Simulation summary

compound; symmetry; system; theory; remark; result
LaNi8Ti15; Imm2; -; HSE06; -; electronic density of states near the Fermi level (within about 0.4 eV) 0.845 states/eV per atom
ordered Zr0.5Ti0.5FeH; C2/m; -; AM05; -; electronic density of states near the Fermi level (within about 0.4 eV) 0.679 states/eV per atom
AlHf3N2; P6_3/mmc; -; rMS-RPBEl; -; electronic density of states near the Fermi level (within about 0.4 eV) 0.355 states/eV per atom
C7Hf3Ta4; P-1; Zr replacing Hf (site 2 of 2), substituted fraction x = 1/6; HSE06; -; electronic density of states near the Fermi level (within about 0.4 eV) 0.225 states/eV per atom
Ca2Cu3Ga2; C2/m; Li replacing Ga, substituted fraction x = 1/8; optB88-vdW; -; electronic density of states near the Fermi level (within about 0.4 eV) 0.476 states/eV per atom
MoNi3Pt3; P6_3/m; -; PBEsol; -; electronic density of states near the Fermi level (within about 0.4 eV) 0.997 states/eV per atom
Mg5Pt3; P-1; neutral vacancy on the Mg sublattice (site 3 of 3), simulation box of 32 atoms; r2SCAN; -; electronic density of states near the Fermi level (within about 0.4 eV) 0.321 states/eV per atom
Fe3Ni4PdPt4; Pm; neutral vacancy on the Fe sublattice (next to 5 Ni and 7 Pt), simulation box of 24 atoms; HSE06; -; "electronic density of states near the Fermi level (within about 0.4 eV) 0.267 states/eV per atom; spin polarization ratio near the Fermi energy -17.16 %; net spin magnetic moment per cell 28.89 Bohr magnetons; highest spin moment of any atom 3.677 Bohr magnetons"
CaGa2Ru; R-3m; -; GAM; -; electronic density of states near the Fermi level (within about 0.4 eV) 0.541 states/eV per atom
Ag2Au3; I4/mmm; neutral Ag-on-Au antisite (next to 8 Ag and 4 Au), simulation box of 25 atoms; rMS-RPBEl; -; electronic density of states near the Fermi level (within about 0.4 eV) 0.249 states/eV per atom
Cu4NbPd; F-43m; neutral Cu-on-Pd antisite, simulation box of 24 atoms; OFR2; -; electronic density of states near the Fermi level (within about 0.4 eV) 0.546 states/eV per atom
AlAu4MgSc2; R-3m; Li replacing Mg, substituted fraction x = 1/4; HSE06; -; electronic density of states near the Fermi level (within about 0.4 eV) 0.369 states/eV per atom
Si7Ti10; P-31m; As replacing Si (12-fold site), substituted fraction x = 1/14; LDA; -; electronic density of states near the Fermi level (within about 0.4 eV) 0.723 states/eV per atom
ε-NNi3; -; Al replacing Ni, substituted fraction x = 1/18; HSE06; -; electronic density of states near the Fermi level (within about 0.4 eV) 0.301 states/eV per atom
HfSbSc; P4/nmm; Ge replacing Sb, substituted fraction x = 1/8; optB88-vdW; -; electronic density of states near the Fermi level (within about 0.4 eV) 0.818 states/eV per atom
Pt3Ta5; Cmmm; -; rVV10; -; electronic density of states near the Fermi level (within about 0.4 eV) 0.774 states/eV per atom
In2RuY6; P31m; Gd replacing Y (14-fold site), substituted fraction x = 1/18; HSEsol; -; "electronic density of states near the Fermi level (within about 0.4 eV) 0.887 states/eV per atom; spin polarization ratio near the Fermi energy 4.16 %; net spin magnetic moment per cell 9.055 Bohr magnetons; highest spin moment of any atom 7.284 Bohr magnetons"
MoP; P3m1; Na substituting for Mo, 1 in 18; optPBE-vdW; -; electronic density of states near the Fermi level (within about 0.4 eV) 0.418 states/eV per atom
BiSc2Se; R-3m; Ta replacing Sc, substituted fraction x = 1/14; PBEsol; -; electronic density of states near the Fermi level (within about 0.4 eV) 0.464 states/eV per atom
In2Rh2Sn; P4/mbm; Si replacing Sn, substituted fraction x = 1/6; HSE12s; -; electronic density of states near the Fermi level (within about 0.4 eV) 0.336 states/eV per atom
Sr3Ag2; R-3; Ba substituting for Sr (14-fold site), 5.56% Ba; mBEEF; -; electronic density of states near the Fermi level (within about 0.4 eV) 0.744 states/eV per atom
Al5W; P6_322; As replacing Al (site 2 of 3), substituted fraction x = 1/40; vdW-DF2; -; electronic density of states near the Fermi level (within about 0.4 eV) 0.225 states/eV per atom
Hf6NiTe2; P31m; -; PBEsol; -; electronic density of states near the Fermi level (within about 0.4 eV) 0.635 states/eV per atom
Sc3Zr3FeBi2; P-62m; W substituting for Zr, 11.1% W; PBEsol; -; electronic density of states near the Fermi level (within about 0.4 eV) 1.057 states/eV per atom
BaIr; P6_3/mmc; neutral C interstitial, simulation box of 32 atoms; HSEsol; doubtful; electronic density of states near the Fermi level (within about 0.4 eV) 0.382 states/eV per atom
AgAl8Ir2Ni2Pt3; Amm2; -; r2SCAN; -; "electronic density of states near the Fermi level (within about 0.4 eV) 0.317 states/eV per atom; energy relative to the composition-weighted average of IrPt2NiAl4 and IrAg2NiAl4 in their I4mm forms 14.99 meV atom⁻¹"
C49 TiSi2; Cmcm; Pt substituting for Si (12-fold site), 1 in 20; r²SCAN-L; -; electronic density of states near the Fermi level (within about 0.4 eV) 0.365 states/eV per atom
Al3Mg3RhSi2; P31m; -; PBEsol; -; electronic density of states near the Fermi level (within about 0.4 eV) 0.326 states/eV per atom
NbNi3; R-3m; -; EV93; -; electronic density of states near the Fermi level (within about 0.4 eV) 0.857 states/eV per atom
CuPt8Y3; P1; neutral vacancy on the Pt sublattice (site 4 of 4), simulation box of 36 atoms; r2SCAN; -; electronic density of states near the Fermi level (within about 0.4 eV) 0.561 states/eV per atom
B2 AlNi; Pm-3m; -; LDA; -; electronic density of states near the Fermi level (within about 0.4 eV) 0.424 states/eV per atom
Au3CuSc4; P4/mmm; -; N12; -; electronic density of states near the Fermi level (within about 0.4 eV) 0.920 states/eV per atom